Calculated properties

* monoclinic BaIn3Bi4 (space group C2/m, monoclinic): r2SCAN+rVV10 electron occupation of the 5p subshell per barium atom 6.0, DOS-weighted average of E − E_F over occupied Ba 5p states -14.55 eV, electron occupation of the 5s subshell per indium atom 1.3, DOS-weighted average of E − E_F over occupied In 5s states -5.21 eV, electron occupation of the 5p subshell per indium atom 1.9, electron occupation of the 6s subshell per bismuth atom 1.8
* Rb3Ac2PuSe6 (space group C2/m): r2SCAN+rVV10 electron occupation of the 5f subshell per plutonium atom 5.3, DOS-weighted average of E − E_VBM over occupied Pu 5f states -0.57 eV, electron occupation of the 4p subshell per selenium atom 4.8, DOS-weighted average of E − E_VBM over occupied Se 4p states -2.02 eV
* BaSrGa (space group I4mm): r2SCAN+rVV10 electron occupation of the 5p subshell per barium atom 6.0, DOS-weighted average of E − E_F over occupied Ba 5p states -14.29 eV, electron occupation of the 4s subshell per gallium atom 1.7, DOS-weighted average of E − E_F over occupied Ga 4s states -5.70 eV, electron occupation of the 4p subshell per gallium atom 3.0, DOS-weighted average of E − E_F over occupied Ga 4p states -1.10 eV
* orthorhombic Ba3Pd2Ga2 (space group Immm, orthorhombic): r²SCAN electron occupation of the 5p subshell per barium atom 6.0, DOS-weighted average of E − E_F over occupied Ba 5p states -14.04 eV, electron occupation of the 4d subshell per palladium atom 9.6, DOS-weighted average of E − E_F over occupied Pd 4d states -2.82 eV, electron occupation of the 4s subshell per gallium atom 1.4, DOS-weighted average of E − E_F over occupied Ga 4s states -6.03 eV
* triclinic C16H8F8I4S2 (space group P-1, triclinic): r2SCAN+rVV10 electron occupation of the 2p subshell per carbon atom 2.6, DOS-weighted average of E − E_VBM over occupied C 2p states -5.56 eV, electron occupation of the 1s subshell per hydrogen atom 0.7, DOS-weighted average of E − E_VBM over occupied H 1s states -5.65 eV, electron occupation of the 3p subshell per sulfur atom 4.0, DOS-weighted average of E − E_VBM over occupied S 3p states -2.43 eV
* orthorhombic V5Mo (space group Cmmm, orthorhombic): r²SCAN electron occupation of the 3d subshell per vanadium atom 4.0, DOS-weighted average of E − E_F over occupied V 3d states -1.46 eV, electron occupation of the 4d subshell per molybdenum atom 5.5, DOS-weighted average of E − E_F over occupied Mo 4d states -2.22 eV
* orthorhombic Ge2Ta2O7 (space group Cmc2_1, orthorhombic): r²SCAN electron occupation of the 4s subshell per germanium atom 1.7, DOS-weighted average of E − E_VBM over occupied Ge 4s states -4.45 eV, electron occupation of the 4p subshell per germanium atom 1.1, DOS-weighted average of E − E_VBM over occupied Ge 4p states -3.48 eV, electron occupation of the 5d subshell per tantalum atom 2.3, DOS-weighted average of E − E_VBM over occupied Ta 5d states -4.77 eV
* tetragonal Y2Zn7In (space group P-4m2, tetragonal): r²SCAN electron occupation of the 4d subshell per yttrium atom 2.6, DOS-weighted average of E − E_F over occupied Y 4d states -1.87 eV, electron occupation of the 3d subshell per zinc atom 10, DOS-weighted average of E − E_F over occupied Zn 3d states -7.44 eV, electron occupation of the 5s subshell per indium atom 1.4, DOS-weighted average of E − E_F over occupied In 5s states -6.09 eV
* rhombohedral SrZn(SeO4)2 (space group R-3, rhombohedral): r²SCAN electron occupation of the 3d subshell per zinc atom 9.9, DOS-weighted average of E − E_VBM over occupied Zn 3d states -3.48 eV, electron occupation of the 4p subshell per selenium atom 1.4, DOS-weighted average of E − E_VBM over occupied Se 4p states -5.27 eV, electron occupation of the 2p subshell per oxygen atom 4.9, DOS-weighted average of E − E_VBM over occupied O 2p states -2.20 eV
* monoclinic La2NiFeO6 (space group C2/m, monoclinic): r2SCAN+U electron occupation of the 5d subshell per lanthanum atom 1.1, DOS-weighted average of E − E_F over occupied La 5d states -3.64 eV, electron occupation of the 4f subshell per lanthanum atom 0.2, DOS-weighted average of E − E_F over occupied La 4f states -2.76 eV, electron occupation of the 3d subshell per nickel atom 8.1, DOS-weighted average of E − E_F over occupied Ni 3d states -3.76 eV
* tetragonal NaPm(SeO4)2 (space group I-4m2, tetragonal): r²SCAN electron occupation of the 5d subshell per promethium atom 1.1, DOS-weighted average of E − E_VBM over occupied Pm 5d states -3.06 eV, electron occupation of the 4p subshell per selenium atom 1.4, DOS-weighted average of E − E_VBM over occupied Se 4p states -5.17 eV, electron occupation of the 2p subshell per oxygen atom 4.9, DOS-weighted average of E − E_VBM over occupied O 2p states -1.97 eV
* triclinic C5H16CrN2O4 (space group P-1, triclinic): r2SCAN+rVV10 electron occupation of the 2p subshell per nitrogen atom 4.1, DOS-weighted average of E − E_VBM over occupied N 2p states -6.54 eV, electron occupation of the 1s subshell per hydrogen atom 0.7, DOS-weighted average of E − E_VBM over occupied H 1s states -5.50 eV, electron occupation of the 3d subshell per chromium atom 3.9, DOS-weighted average of E − E_VBM over occupied Cr 3d states -3.07 eV
* Zr2Pd2Ag (space group P4/mbm): r²SCAN electron occupation of the 4d subshell per zirconium atom 3.0, DOS-weighted average of E − E_F over occupied Zr 4d states -2.41 eV, electron occupation of the 4d subshell per palladium atom 9.2, DOS-weighted average of E − E_F over occupied Pd 4d states -4.01 eV, electron occupation of the 4d subshell per silver atom 9.8, DOS-weighted average of E − E_F over occupied Ag 4d states -4.79 eV
* tetragonal ZrIr4Zn2Ga (space group P4/mmm, tetragonal): r²SCAN electron occupation of the 4d subshell per zirconium atom 3.1, DOS-weighted average of E − E_F over occupied Zr 4d states -3.45 eV, electron occupation of the 5d subshell per iridium atom 8.2, DOS-weighted average of E − E_F over occupied Ir 5d states -2.90 eV, electron occupation of the 3d subshell per zinc atom 10, DOS-weighted average of E − E_F over occupied Zn 3d states -7.24 eV
* orthorhombic GdY2Rh2PdTl3 (space group Amm2, orthorhombic): r²SCAN electron occupation of the 6p subshell per thallium atom 2.1, DOS-weighted average of E − E_F over occupied Tl 6p states -2.42 eV
* Y6Ru5Au (space group Immm): r²SCAN electron occupation of the 4d subshell per yttrium atom 2.0, DOS-weighted average of E − E_F over occupied Y 4d states -1.85 eV, electron occupation of the 4d subshell per ruthenium atom 7.5, DOS-weighted average of E − E_F over occupied Ru 4d states -1.47 eV, electron occupation of the 5d subshell per gold atom 9.5, DOS-weighted average of E − E_F over occupied Au 5d states -5.13 eV
* orthorhombic LiTl2CuTe2 (space group Ibam, orthorhombic): r2SCAN+rVV10 electron occupation of the 6s subshell per thallium atom 1.9, DOS-weighted average of E − E_VBM over occupied Tl 6s states -5.21 eV, electron occupation of the 6p subshell per thallium atom 1.1, electron occupation of the 3d subshell per copper atom 9.8, DOS-weighted average of E − E_VBM over occupied Cu 3d states -2.01 eV, electron occupation of the 5s subshell per tellurium atom 1.7
* triclinic C14H14N2O2S (space group P-1, triclinic): r2SCAN+rVV10 electron occupation of the 2p subshell per carbon atom 2.8, DOS-weighted average of E − E_VBM over occupied C 2p states -5.21 eV, electron occupation of the 1s subshell per hydrogen atom 0.7, DOS-weighted average of E − E_VBM over occupied H 1s states -6.21 eV, electron occupation of the 2p subshell per oxygen atom 4.4, DOS-weighted average of E − E_VBM over occupied O 2p states -4.23 eV
* monoclinic C6H2N6O2 (space group P2_1/c, monoclinic): r2SCAN+rVV10 electron occupation of the 2p subshell per carbon atom 2.3, DOS-weighted average of E − E_VBM over occupied C 2p states -4.84 eV, electron occupation of the 1s subshell per hydrogen atom 0.4, DOS-weighted average of E − E_VBM over occupied H 1s states -7.43 eV, electron occupation of the 2p subshell per oxygen atom 4.5, DOS-weighted average of E − E_VBM over occupied O 2p states -2.80 eV
* Sr2Ni2Ga3 (space group C2/m): r²SCAN electron occupation of the 3d subshell per nickel atom 8.9, DOS-weighted average of E − E_F over occupied Ni 3d states -1.77 eV, electron occupation of the 4s subshell per gallium atom 1.3, DOS-weighted average of E − E_F over occupied Ga 4s states -6.47 eV, electron occupation of the 4p subshell per gallium atom 2.6, DOS-weighted average of E − E_F over occupied Ga 4p states -2.74 eV
* monoclinic Zn3GeTe2F6 (space group C2, monoclinic): r²SCAN electron occupation of the 3d subshell per zinc atom 10, DOS-weighted average of E − E_VBM over occupied Zn 3d states -5.97 eV, electron occupation of the 4s subshell per germanium atom 0.5, DOS-weighted average of E − E_VBM over occupied Ge 4s states -9.65 eV, electron occupation of the 4p subshell per germanium atom 0.7, DOS-weighted average of E − E_VBM over occupied Ge 4p states -6.75 eV
* orthorhombic Ba3AuIn (space group Fmmm, orthorhombic): r²SCAN electron occupation of the 5p subshell per barium atom 6.0, DOS-weighted average of E − E_F over occupied Ba 5p states -14.38 eV, electron occupation of the 5d subshell per gold atom 9.8, DOS-weighted average of E − E_F over occupied Au 5d states -4.67 eV, electron occupation of the 5s subshell per indium atom 1.5, DOS-weighted average of E − E_F over occupied In 5s states -4.94 eV
* triclinic ZnNiP2O7 (space group P-1, triclinic): r2SCAN+U electron occupation of the 2p subshell per oxygen atom 5.1, DOS-weighted average of E − E_VBM over occupied O 2p states -3.35 eV
* triclinic Sn(AsO4)(OH) (space group P-1, triclinic): r²SCAN electron occupation of the 5s subshell per tin atom 0.6, DOS-weighted average of E − E_VBM over occupied Sn 5s states -7.18 eV, electron occupation of the 5p subshell per tin atom 0.9, DOS-weighted average of E − E_VBM over occupied Sn 5p states -4.47 eV, electron occupation of the 1s subshell per hydrogen atom 0.3, DOS-weighted average of E − E_VBM over occupied H 1s states -5.84 eV